First-principles data

compound  symmetry  system  method  result
CdZn4Se2Te3  R3m  -1% uniaxial strain along [1-100]  HSE06  lowest q = 0 optical phonon frequency ν_opt (minus sign if imaginary) 27.11 cm^-1
Li2Sr2PAs  P-6m2  -  MACE-MPA-0 (machine-learned potential)  lowest q = 0 optical phonon frequency ν_opt (minus sign if imaginary) 82.68 cm^-1
In3Te4  R-3m, no. 166  +1% biaxial strain parallel to (0001)  rVV10  lowest q = 0 optical phonon frequency ν_opt (minus sign if imaginary) 13.64 cm^-1
Hf2Se3Te3Ti  P3m1, no. 156  +1.5% strain applied along the [11-20] axis  rVV10  lowest q = 0 optical phonon frequency ν_opt (minus sign if imaginary) 17.91 cm^-1
Ca4AsS2Cl  I4/mmm  -  PET-MAD-S 1.6 (machine-learned potential)  lowest q = 0 optical phonon frequency ν_opt (minus sign if imaginary) 101.6 cm^-1; mean κ_lat (T = 300 K) 7.583 W m-1 K-1; lattice thermal conductivity perpendicular to the c axis at 300 K 8.830 W m-1 K-1; lattice contribution to the c-axis thermal conductivity at 300 K 5.090 W m-1 K-1; average lattice thermal conductivity of the isotopically pure crystal at 300 K 7.712 W m-1 K-1
AsPRh2Ti2  P-4m2, no. 115  -  r²SCAN  lowest q = 0 optical phonon frequency ν_opt (minus sign if imaginary) 145.3 cm^-1
CuInMn2S4  I-42m, no. 121  -  PBEsol  lowest q = 0 optical phonon frequency ν_opt (minus sign if imaginary) 74.07 cm^-1
MgRh5  R32, no. 155  (0001)-plane biaxial strain: +2.4%, cell clamped out of plane  PBEsol  lowest q = 0 optical phonon frequency ν_opt (minus sign if imaginary) 82.95 cm^-1
Cu2HgSSnTe3  Cm, no. 8  at p = 1.5 GPa  PET-OMat-S (machine-learned potential)  lowest q = 0 optical phonon frequency ν_opt (minus sign if imaginary) 29.15 cm^-1
Cd3MgS4  Amm2, no. 38  -  PBEsol  lowest q = 0 optical phonon frequency ν_opt (minus sign if imaginary) 41.62 cm^-1; mean κ_lat (T = 300 K) 8.569 W m-1 K-1; average lattice thermal conductivity of the isotopically pure crystal at 300 K 8.835 W m-1 K-1
Bi2CdSi  I-42d, no. 122  +2% strain applied along the [100] axis  PBEsol  lowest q = 0 optical phonon frequency ν_opt (minus sign if imaginary) 10.90 cm^-1
NOSe2  P-1, no. 2  at p = 2 GPa  PET-OMat-S+D3(BJ) (machine-learned potential)  lowest q = 0 optical phonon frequency ν_opt (minus sign if imaginary) 40.66 cm^-1
2H-Te2V  P6_3/mmc, no. 194  lattice parameters set to MoTe2 values  r²SCAN+rVV10  lowest q = 0 optical phonon frequency ν_opt (minus sign if imaginary) 20.57 cm^-1
InPS3Se  P1  +1.5% uniaxial strain along [001]  r²SCAN  lowest q = 0 optical phonon frequency ν_opt (minus sign if imaginary) 63.89 cm^-1; mean electronic dielectric constant ε∞ 5.376; isotropically averaged refractive index n(λ → ∞) 2.318
CuInPtSc  F-43m, no. 216  lattice parameters set to ScPtPdIn values  r²SCAN  lowest q = 0 optical phonon frequency ν_opt (minus sign if imaginary) 68.68 cm^-1; electron-phonon interaction constant lambda 0.734; electron mean free path λ (300 K) 3.775 nm
Al2B2InN5  Imm2, no. 44  -1.5% strain applied along the [001] axis  MACE-MPA-0+D3(BJ) (machine-learned potential)  lowest q = 0 optical phonon frequency ν_opt (minus sign if imaginary) 121.9 cm^-1
CuGaSTe  P-3m1, no. 164  -  HSE06+D3(BJ)  lowest q = 0 optical phonon frequency ν_opt (minus sign if imaginary) 14.15 cm^-1
Br2GeI  C2/m, no. 12  at p = 8 GPa  r²SCAN+D3(BJ)  lowest q = 0 optical phonon frequency ν_opt (minus sign if imaginary) 45.61 cm^-1
LiFe2IO6  R3  -  SevenNet-0 (machine-learned potential)  lowest q = 0 optical phonon frequency ν_opt (minus sign if imaginary) 88.51 cm^-1
LuCoPO  P4/nmm  +1.5% biaxial strain in the (001) plane, other dimensions held  PBEsol  lowest q = 0 optical phonon frequency ν_opt (minus sign if imaginary) 61.36 cm^-1
C2Eu  I4/mmm, no. 139  +1% biaxial strain parallel to (001)  r²SCAN  lowest q = 0 optical phonon frequency ν_opt (minus sign if imaginary) 215.1 cm^-1
AsPRu4Si2Sr2  Amm2, no. 38  -  r²SCAN  lowest q = 0 optical phonon frequency ν_opt (minus sign if imaginary) 116.2 cm^-1
Pt2RhZn3  P4/mmm, no. 123  -  PBEsol  lowest q = 0 optical phonon frequency ν_opt (minus sign if imaginary) 82.93 cm^-1; 300 K lattice-scattering resistivity in the basal plane 4.424 μΩ cm; phonon-limited resistivity along the c axis at 300 K 5.116 μΩ cm; electron-phonon interaction constant lambda 0.118; electron mean free path λ (300 K) 41.14 nm
F6FeInPb  P3m1, no. 156  -  HSE06  lowest q = 0 optical phonon frequency ν_opt (minus sign if imaginary) -34.75 cm^-1